crystal & case & functional & remark & result \\
\hline
melt-quenched amorphous InGaZnO$_4$ (quench rate 270 K/ps) & O atom (bonded to 2 In and 1 Zn; to 2 In and 2 Zn without the defect; 2.99 Å from the defect) at an O vacancy holding one H (charge +1; as H on metal; the missing O was bonded to 1 In, 1 Ga and 2 Zn; nearest metals Zn at 1.6 Å, In at 2.2 Å, Zn at 2.6 Å, Ga at 3.1 Å and In at 3.4 Å) & r2SCAN & such values missed their lab check; a learned potential made the glass; includes a lasting rearrangement of the glass & quadrupole coupling C_Q of ¹⁷O 4.28 MHz; field-gradient asymmetry η 0.87 \\
a-InGaZnO (In:Ga:Zn = 2:1:1) & O atom (bonded to 3 In and 1 Zn; 3.24 Å from the defect) at an O vacancy (charge 0; the missing O was bonded to 2 In, 1 Ga and 1 Zn; nearest metals Ga at 1.7 Å, In at 2.0 Å, In at 2.2 Å, Zn at 2.2 Å and Zn at 3.1 Å) & HSE06 on r2SCAN geometries & such values missed their lab check; a learned potential made the glass; it may ionize in a larger cell & quadrupole coupling C_Q of ¹⁷O 1.93 MHz \\
a-InGaZnO (In:Ga:Zn = 1:3:2) & O atom (bonded to 1 In, 1 Ga and 2 Zn; 3.97 Å from the defect) at an O vacancy (charge +2; the missing O was bonded to 1 In, 1 Ga and 1 Zn; nearest metals Zn at 2.4 Å, In at 2.9 Å, Ga at 3.2 Å, Ga at 3.3 Å and Ga at 3.4 Å) & LAK on r2SCAN geometries & such values missed their lab check; a learned potential made the glass & quadrupole coupling C_Q of ¹⁷O -2.10 MHz \\
amorphous In-Ga-Zn oxide (In:Ga:Zn = 5:1:6) & O atom (bonded to 4 Zn; 3.30 Å from the defect) at an O vacancy holding one H (charge -1; as H on metal; the missing O was bonded to 1 In, 1 Ga and 1 Zn; nearest metals Ga at 1.8 Å, Zn at 2.1 Å, In at 2.7 Å, In at 3.0 Å and Zn at 3.0 Å) & LAK on r2SCAN geometries & such values missed their lab check; a learned potential made the glass; it may ionize in a larger cell; metals trap two of the electrons, and in HSE06 such forms are almost never as stable as charge +1; includes a lasting rearrangement of the glass & quadrupole coupling C_Q of ¹⁷O 1.98 MHz \\